Calculated properties

| Formula | Case | Theory | Remark | Result |
|---|---|---|---|---|
| CH3CHC(O)CCHC* + O* -> CH2CHC(O)CCHC* + OH* on Mo (110) | - | rev-vdW-DF2 | not checked against measurements | reaction energy (each species adsorbed separately) 0.55 eV |
| bare Ru(0001) | reaction [C7H5O]* + Ru(tmm)(CO)3 → [C7H5O]Ru(tmm)(CO)2* + CO (Ru(tmm)(CO)3 = tricarbonyl(trimethylenemethane)ruthenium) at a full inhibitor layer of benzaldehyde (bound by benzaldehyde → C7H5O* + ½ H2; 2.5 per nm²), 1.57 nm² cell | rev-vdW-DF2//r2SCAN+rVV10 | not checked against measurements | reaction energy (from the separated reactants to the adsorbed products) 0.69 eV; reaction energy (from the separated reactants to the separated products) 0.86 eV |